Computed values

Within optB88-vdW//r²SCAN+rVV10, the reaction Hf(NMe2)4 → C8H23HfN4* + H* (by C-H scission; Hf(NMe2)4 = tetrakis(dimethylamido)hafnium) at a full inhibitor layer of aniline (bound by aniline → C6H6N* + ½ H2; 3.0 per nm²) on bare Rh(111) (0.99 nm² cell) (remark: not checked against measurements; its electronic state is in doubt; r2SCAN+rVV10's magnetism here may be an artefact) is found to have a transition-state energy (relative to the separated reactants) of -0.16 eV, an activation barrier (from the adsorbed state) of 1.17 eV and a shift of the transition-state energy by the inhibitor (inhibited less uninhibited surface, each at its best site) of 2.64 eV.
Within r²SCAN+rVV10, the reaction [C6H6N]* + Mo(CO)6 → [C6H6N]Mo(CO)5* + CO at a full inhibitor layer of aniline (bound by aniline → C6H6N* + ½ H2; 4.5 per nm²), less one molecule per cell, on clean TiN(100) surface (1.78 nm² supercell) (remark: not checked against measurements) is found to have a transition-state energy (relative to the separated reactants) of 0.80 eV, a reaction energy (from the separated reactants to the adsorbed products) of 0.38 eV and a reaction energy (from the separated reactants to the separated products) of 0.50 eV.
Within HSE06-D3(BJ)//r²SCAN+rVV10, the reaction Ru(PhEt)(Et-chd) → Ru(PhEt)* + Et-chd (Ru(PhEt)(Et-chd) = (1-ethyl-1,4-cyclohexadiene)(ethylbenzene)ruthenium) at a full inhibitor layer of (dimethylamino)trimethylsilane (bound by SiMe3(NMe2) + H* → SiC3H9* + C2H7N; 2.8 per nm²), less one molecule per cell, on amorphous SiO₂ surface with an OH density of 4.1 nm⁻² (1.45 nm² supercell) (remark: not checked against measurements; from a constrained structure, not a true saddle; one patch of a glass that a learned potential made; the constraint may raise the top; the slab has a lower form; the true top may be higher) is found to have a transition-state energy (relative to the separated reactants) of 1.92 eV, an activation barrier (from the adsorbed state) of 2.86 eV and a shift of the transition-state energy by the inhibitor (inhibited less uninhibited surface, each at its best site) of 1.56 eV.
The reaction [C8H17O3P]H* + MoCl5 → [C8H17O3P]MoCl4* + HCl at a full inhibitor layer of octylphosphonic acid (bound by OctPO3H2 → PC8H18O3* + ½ H2; 5.9 per nm²) on Mo (110), bare (1.54 nm² supercell) was studied in optB88-vdW//r²SCAN+rVV10 (remark: not checked against measurements; from a constrained structure, not a true saddle), where its transition-state energy (relative to the separated reactants) equals 7.03 eV.
The reaction C3H9OSi* + H2 → C3H10OSi + H* at a full inhibitor layer of (dimethylamino)trimethylsilane (bound by SiMe3(NMe2) + H* → SiC3H9* + C2H7N; 2.5 per nm²) on disordered RuO₂/Ru(0001) with 3.8 OH nm⁻², a stand-in for ruthenium's native oxide (1.57 nm² supercell) was studied in optB88-vdW//r²SCAN+rVV10 (remark: r2SCAN+rVV10 missed its lab check on layers' densities and losses; an unconfirmed saddle; its electronic state is in doubt; one patch of a glass that a learned potential made; the saddle covers only part of the step; the top comes before the co-reactant splits), where its transition-state energy (relative to the separated reactants) equals 0.24 eV and its largest barrier from a minimum on the path itself equals 0.12 eV.
Within optB88-vdW//r²SCAN+rVV10, the reaction Hf(NMe2)4 → C8H23HfN4* + H* (by C-H scission; Hf(NMe2)4 = tetrakis(dimethylamido)hafnium) at a full inhibitor layer of octylphosphonic acid (bound by OctPO3H2 → PC8H18O3* + ½ H2; 5.7 per nm²), less one molecule per cell, on Ru (0001), bare (1.57 nm² supercell) (remark: not checked against measurements; from a constrained structure, not a true saddle; the reference layer relaxed to a lower form) is found to have a transition-state energy (relative to the separated reactants) of 5.89 eV, an activation barrier (from the adsorbed state) of 6.91 eV and a shift of the transition-state energy by the inhibitor (inhibited less uninhibited surface, each at its best site) of 8.62 eV.
Within optB88-vdW//r²SCAN+rVV10, the reaction O-H* + Ru(EtCp)2 → O-Ru(EtCp)* + EtCpH (Ru(EtCp)2 = bis(ethylcyclopentadienyl)ruthenium) at a full inhibitor layer of aniline (bound by aniline + OH* → C6H6N* + H2O; 2.7 per nm²), less one molecule per cell, on amorphous MoO₃ with 4.1 OH/nm² (model of the native oxide on Mo) (1.46 nm² supercell) (remark: not checked against measurements; an unconfirmed saddle; one patch of a glass that a learned potential made) is found to have a transition-state energy (relative to the separated reactants) of -0.87 eV, an activation barrier (from the adsorbed state) of 0.38 eV and a shift of the transition-state energy by the inhibitor (inhibited less uninhibited surface, each at its best site) of -0.51 eV.
Within rev-vdW-DF2//r²SCAN+rVV10, the reaction Si-H* + MoCl5 → Si-Cl* + MoHCl4 on (0001)-oriented β-Si₃N₄ surface exposing 6.0 Si-H sites/nm² and 6.0 NH sites/nm² (1.50 nm² supercell) (remark: r2SCAN+rVV10 missed its lab check on barriers) is found to have a transition-state energy (relative to the separated reactants) of 0.41 eV.
Within optB88-vdW//r²SCAN+rVV10, the reaction O-[C3H9Si]* + ZrCp(NMe2)3 → O-Zr(C5H5)(NMe2)2* + [C3H9Si]NMe2 (ZrCp(NMe2)3 = (cyclopentadienyl)tris(dimethylamido)zirconium) at a full inhibitor layer of (dimethylamino)trimethylsilane (bound by SiMe3(NMe2) + H* → SiC3H9* + C2H7N; 2.5 per nm²) on amorphous HfO₂ surface with an OH density of 6.7 nm⁻² (1.19 nm² supercell) (remark: not checked against measurements; a higher saddle may lie on the way; from a constrained structure, not a true saddle; one patch of a glass that a learned potential made) is found to have a transition-state energy (relative to the separated reactants) of 1.72 eV and an activation barrier (from the adsorbed state) of 2.81 eV.
The reaction O-[C6H11]* + HfCl4 → O-HfCl3* + [C6H11]Cl at a full inhibitor layer of 3-hexyne (bound by hexyne + H* → C6H11*; 2.8 per nm²) on wz-CoO(0001) with 5.7 bridging OH nm⁻², as a model of the native oxide on cobalt (1.40 nm² supercell) was studied in rev-vdW-DF2//r²SCAN+rVV10 (remark: not checked against measurements; from a constrained structure, not a true saddle; this method nearly closes the oxide's gap), where its transition-state energy (relative to the separated reactants) equals 2.60 eV and its activation barrier (from the adsorbed state) equals 2.91 eV.
Within optB88-vdW//r²SCAN+rVV10, the reaction Ru(cymene)(chd) → Ru(chd)* + cymene* (Ru(cymene)(chd) = (1,3-cyclohexadiene)(p-cymene)ruthenium) on Pt (111), bare (1.07 nm² supercell) (remark: r2SCAN+rVV10 missed its lab check on barriers; from a constrained structure, not a true saddle; its electronic state is in doubt) is found to have a transition-state energy (relative to the separated reactants) of -2.45 eV.
The reaction Ir(MeCp)(chd) → Ir(chd)* + MeCp* (Ir(MeCp)(chd) = (1,3-cyclohexadiene)(methylcyclopentadienyl)iridium) at a full inhibitor layer of aniline (bound by aniline → C6H6N* + ½ H2; 5.4 per nm²) on bare Cu(111) (1.48 nm² cell) was studied in optB88-vdW//r²SCAN+rVV10 (remark: not checked against measurements; a surface atom is drawn up, over an unknown barrier; from a constrained structure, not a true saddle), where its transition-state energy (relative to the separated reactants) equals 2.66 eV, its activation barrier (from the adsorbed state) equals 3.31 eV and its shift of the transition-state energy by the inhibitor (inhibited less uninhibited surface, each at its best site) equals 2.62 eV.